Calculated properties

rhombohedral AcO$_3$Sc [R$\bar{3}$c] by r²SCANh, of the electrons alone, at long wavelengths => birefringence Δn 0.049, index of refraction 2.083
LiMgTiNbO6 [R3] by r²SCANh, of the electrons alone, at long wavelengths => birefringence Δn 0.304, index of refraction 2.026
monoclinic CaCuLiS$_4$Si [P2$_1$/c] by r²SCAN, of the electrons alone, at long wavelengths => birefringence Δn 0.060, index of refraction 2.259
orthorhombic Mg$_2$N$_3$Ta [Cmc2$_1$] by r²SCAN, of the electrons alone, at long wavelengths => birefringence Δn 0.084, index of refraction 2.212
3R-AgO$_2$Sc by r²SCANh, of the electrons alone, at long wavelengths => birefringence Δn 0.090, index of refraction 2.232
orthorhombic Lu$_2$O$_5$Zr [Cmcm] by r²SCAN0, of the electrons alone, at long wavelengths => birefringence Δn 0.053, index of refraction 1.835
tetragonal AcGaO$_6$SrTi [P4/nmm] by PBE0, of the electrons alone, at long wavelengths => birefringence Δn 0.009, index of refraction 2.106
BaCdTe2 [P3m1] by r²SCAN, of the electrons alone, at long wavelengths => birefringence Δn 0.001, index of refraction 2.610